First-principles data

| Formula | Symmetry | System | Method | Remark | Result |
|---|---|---|---|---|---|
| gas-phase ion-pair formation e⁻ + SMe → CH3⁺ + S⁻ + e⁻ | - | parent molecule: methanethiyl radical | B2GP-PLYP-D3(BJ)//ωB97X-D3(BJ) | not checked against measurements | thermochemical threshold Eth(0 K) 10.78 eV |
| reaction between adsorbed cyclopentadienyl and an adsorbed oxygen atom on ruthenium (10-15) giving cyclo[CCHCHCHCH] and OH (both adsorbed) | - | - | rev-vdW-DF2 | - | carbon-hydrogen distance in the activated complex (bond being broken) 1.44 angstrom; d(H–O) at the transition state for the incipient bond 1.31 angstrom; imaginary frequency of the transition state (magnitude, rigid slab) 1627 1/cm; net atomic Bader charges summed over the adsorbate in the transition state -1.22 e; change in forward activation energy on including zero-point energy -0.19 eV |
| monoclinic HfO2 | P21/c | fluorine-for-oxygen substitution neighboring a titanium-for-hafnium substitution, lowest-energy structure taken separately for each charge | DD-r²SCAN | the supercell may bias an open shell's anisotropy; not checked against measurements | lowest principal elastic dipole moment at charge 0 (positive sign: defect expands the lattice) -6.1 eV; P2 (q = 0), elastic dipole tensor eigenvalue with P1 ≤ P2 ≤ P3 (positive for expansion) -2.4 eV; highest principal component of the elastic dipole tensor, P_max (charge state 0, positive for expansion of the host) 0.0 eV |
| α-AlF3(01-12) carrying one AlF3 adspecies | - | ligand transfer F* + BCl3 → Cl* + BFCl2, which hands Cl to the added Al atom (originally bonded to 5 F; already with 2 Cl in place of as many F), A = 1.92 nm² per surface cell | ωB97M-V//r²SCAN+rVV10 | r2SCAN+rVV10 missed its lab check on barriers; a higher saddle may lie on the way; other bonds change too; the barrier may be largely the molecule's release from another site | Ea,rev (from the adsorbed products) 0.47 eV |
| amorphous TiO2 with 4.1 OH per nm² | - | HfCl4 adsorbed on a full inhibitor layer of ethanol (bound by EtOH + OH* → C2H5O* + H2O; 4.1 per nm²), less one molecule per cell,, 1.46 nm² cell | rev-vdW-DF2//r²SCAN+rVV10 | not checked against measurements; includes a rearrangement of the surface; one patch of a glass that a learned potential made | energy change on adsorption of the intact molecule (negative if bound) -1.73 eV |
| a free-standing (110) film of 6 cation layers cut from tetragonal (P42/nmc) ZrO2 | - | indexed on a 3.6 × 3.6 × 5.2 Å cell, with 2 × (O replaced by NH) on each face per 26 Å² cell | LDA on r²SCAN+rVV10 geometries | not checked against measurements; it may have no barrier to the lower form; only metastable | surface energy (mean of both faces, relative to the crystal and free NH3 and H2O at 0 K) 3.1 J/m2; E_rel w.r.t. bulk monoclinic P21/c, NH3(g) and H2O(g) at 0 K 902.2 meV per cation; reaction energy ΔE per replacement of O with NH on the pristine film, consuming NH3 and releasing H2O (negative if favourable) 0.766 eV |
| PtLi | P-6m2 | r2SCAN lattice parameters and atomic positions | LAK + Boltzmann transport with a constant mean free path | the same calculation in r2SCAN missed its lab check; the mean Hall coefficient's sign depends on the scattering that is assumed; so anisotropic that a polycrystal's value can lie far from the mean | ordinary RH at 295 K (H ∥ a, low-field limit, negative if electron-like) -1.66 ×10⁻¹⁰ m³/C; low-field ordinary Hall coefficient RH at 295 K for B ∥ c 1.12 ×10⁻¹⁰ m³/C; orientation-averaged normal Hall coefficient at 295 K (low field, negative for n-type conduction) -0.729 ×10⁻¹⁰ m³/C |
| two-atom system of uncharged O and Cl in free space | - | lowest electronic state found, unrestricted calculation | scalar-relativistic r²SCAN | - | S² expectation value at an internuclear distance of 1.4 Å 0.76 |